Calculated properties

compound  space group  system  method  remark  result
MgO  P42/mnm  +2% uniaxial strain along [001], other dimensions held  LAK  -  harmonic mean of the directional hole effective masses 2.019 m_e; E(ε) − E(0) 3.141 meV/atom; stress along the uniaxial loading direction (positive for tension) 4.340 GPa
Sc2Ge2Te5  P-3m1, No. 164  -  rev-vdW-DF2  -  harmonic mean of the directional hole effective masses 0.682 m_e
Ca2AuN  Fm-3m, No. 225  at p = 10 GPa  GGA-PBEsol  doubtful: the gap is so narrow that the bands may be inverted  harmonic mean of the directional hole effective masses 0.214 m_e
MgCrO4  Cmcm, No. 63  -  GGA-PBEsol  -  harmonic mean of the directional hole effective masses 2.001 m_e
KCu3O2  R-3m  at 2.5 GPa  GGA-PBEsol  doubtful  harmonic mean of the directional hole effective masses 3.156 m_e
YTaO4  P-4m2  -  GGA-PBEsol  doubtful  harmonic mean of the directional hole effective masses 1.321 m_e
SrHfTa2O8  Cm  +0.75% biaxial strain in the (001) plane  GGA-PBE  doubtful  harmonic mean of the directional hole effective masses 3.180 m_e
K2TeOF4  Cmcm, No. 63  -  r²SCAN  doubtful  harmonic mean of the directional hole effective masses 6.189 m_e
AlB2N3  Cm, No. 8  -  rev-vdW-DF2  -  harmonic mean of the directional hole effective masses 1.093 m_e
AsNbO4  Cmmm, No. 65  -  GGA-PBEsol  -  harmonic mean of the directional hole effective masses 1.592 m_e; Hill-averaged shear modulus GH 79.81 GPa; isotropic Young's modulus in the Voigt–Reuss–Hill (VRH) scheme 206.2 GPa
tetragonal ZrO2  -  -  revPBE  doubtful  harmonic mean of the directional hole effective masses 1.539 m_e
MgZnSiO4  C2/m, No. 12  ε_[010] = -1%, uniaxial  GGA-PBE  -  harmonic mean of the directional hole effective masses 3.057 m_e; E(ε) − E(0) 0.240 meV/atom; stress along the uniaxial loading direction (positive for tension) -0.706 GPa
LiAg3Cl4  P-43m, No. 215  -  PBEsol+U  doubtful  harmonic mean of the directional hole effective masses 1.274 m_e
In2AsAlN4  I-4  -  GGA-PBEsol  doubtful: the gap is so narrow that the bands may be inverted  harmonic mean of the directional hole effective masses 1.463 m_e
MgNi2O3  P-3m1, No. 164  biaxially strained by -3% in the (0001) plane  r²SCAN  doubtful  harmonic mean of the directional hole effective masses 1.296 m_e
Ca4HfN4  P-1, No. 2  biaxially strained by +2% in the (100) plane  r²SCAN  -  harmonic mean of the directional hole effective masses 2.293 m_e; E(ε) − E(0) 6.744 meV/atom; half-trace of the in-plane stress tensor (compression negative) 3.322 GPa
Ti2SnO6  C222, No. 21  -  PBE+U  doubtful  harmonic mean of the directional hole effective masses 2.857 m_e
InB7N8  Cmm2  -  LDA  doubtful  harmonic mean of the directional hole effective masses 0.689 m_e
SnWS4  P-6m2, No. 187  -  LAK  doubtful: the gap is so narrow that the bands may be inverted  harmonic mean of the directional hole effective masses 0.757 m_e
GaAlN2  P3m1  -1.6% biaxial strain in the (0001) plane  GGA-PBEsol  -  harmonic mean of the directional hole effective masses 0.656 m_e; E(ε) − E(0) 8.159 meV/atom; half-trace of the in-plane stress tensor (compression negative) -7.524 GPa
Cd4Be3SeTe6  R3m, No. 160  -  GGA-PBE  -  harmonic mean of the directional hole effective masses 0.291 m_e
Cs2AgBiBr6 double perovskite  -  -  GGA-PBE  -  harmonic mean of the directional hole effective masses 0.412 m_e
AgTaO3  R-3c, No. 167  -  GGA-PBE  -  harmonic mean of the directional hole effective masses 1.845 m_e
ScAlO3  R3c, No. 161  -  r²SCAN  -  harmonic mean of the directional hole effective masses 1.129 m_e